First-principles data

Task: estimate the r²SCAN result for hexagonal Na-Cd-Pb compound Na2Cd3Pb in P63/mmc.
Answer: volumetric mass density 6.26 g/cm3, decomposition energy (negative if stable) 29 meV/atom, E_coh per atom 1.51 eV/atom and DOS at EF 0.33 per eV per atom

Task: estimate the r2SCAN+rVV10 result for trigonal CsMnIO6 in P312.
Answer: volumetric mass density 4.61 g/cm3, decomposition energy (negative if stable) 10 meV/atom and E_coh per atom 3.83 eV/atom

Q: What does r²SCAN give for tetragonal ordered Na2Se0.75S0.25 in I4/mmm?
A: The volumetric mass density is 2.49 g/cm3, the decomposition energy (negative if stable) is 3 meV/atom and the E_coh per atom is 2.86 eV/atom.

Q: What does r²SCAN give for triclinic bismuth manganese iron oxide Bi4Mn2Fe2O11 in P1?
A: The volumetric mass density is 7.95 g/cm3 and the E_coh per atom is 4.44 eV/atom.

Task: estimate the r²SCAN result for tetragonal molybdenum copper arsenide Mo4CuAs4 in I4/m.
Answer: volumetric mass density 8.34 g/cm3, decomposition energy (negative if stable) 93 meV/atom, E_coh per atom 4.39 eV/atom and DOS at EF 0.63 per eV per atom

Q: What does r²SCAN give for monoclinic Ca-La-Mg-Al compound CaLa2MgAl2 in C2/m?
A: The volumetric mass density is 3.92 g/cm3, the decomposition energy (negative if stable) is 65 meV/atom, the E_coh per atom is 3.42 eV/atom and the DOS at EF is 0.77 per eV per atom.

Task: estimate the r2SCAN+rVV10 result for TlLu5Se8 in C2/m.
Answer: volumetric mass density 7.37 g/cm3, decomposition energy (negative if stable) 38 meV/atom and E_coh per atom 5.25 eV/atom

Q: What does r2SCAN+rVV10 give for HfZr2I6 in P21/m?
A: The volumetric mass density is 6.39 g/cm3, the decomposition energy (negative if stable) is 20 meV/atom and the E_coh per atom is 4.02 eV/atom.